Simulation summary

## Mg$_{3}$VO$_{4}$ (P2/c, no. 13)
r2SCAN+U results
B$_{0}$: 171 GPa

## strontium orthoborate (Sr$_{3}$(BO$_{3}$)$_{2}$) (R-3c, no. 167)
r2SCAN results
B$_{0}$: 79 GPa

## Mg$_{8}$V$_{5}$O$_{16}$ (P1, no. 1)
r2SCAN results
B$_{0}$: 168 GPa

## CaNi2Zn3 (P6/mmm)
r2SCAN results
B$_{0}$: 98 GPa

## Mg$_{2}$In$_{2}$Te$_{5}$ (P-3m1, no. 164)
r2SCAN+rVV10 results
B$_{0}$: 30 GPa

## ScNi$_{3}$ (Pm-3m, no. 221)
r2SCAN results
B$_{0}$: 162 GPa

## Sc$_{12}$Co$_{6}$Sb (Im-3, no. 204)
r2SCAN results
B$_{0}$: 78 GPa

## Ti$_{3}$C$_{2}$H (R3m, no. 160)
r2SCAN results
B$_{0}$: 192 GPa

## gallium(III) antimonide-I
r2SCAN+rVV10 results
B$_{0}$: 56 GPa
experimental value: bulk modulus 56 GPa (polycrystal, 298 K)

## Ni$_{5}$Zn$_{3}$ (Cmmm, no. 65)
r2SCAN results
B$_{0}$: 181 GPa

## WMn2B4 (Immm)
r2SCAN results
B$_{0}$: 274 GPa

## Ti$_{3}$Co$_{2}$Ga$_{3}$ (P6$_{3}$/mcm, no. 193)
PBEsol results
B$_{0}$: 152 GPa

## Mg$_{3}$MnO$_{4}$ (Cmmm, no. 65)
r2SCAN+U results
B$_{0}$: 165 GPa

## LaMo2Si2C (P4/mmm)
r2SCAN results
B$_{0}$: 174 GPa

## cobalt monoboride (CoB) (Pnma, no. 62)
r2SCAN results
B$_{0}$: 326 GPa

## RbTl2GeS3 (C2/m)
r2SCAN+rVV10 results
B$_{0}$: 24 GPa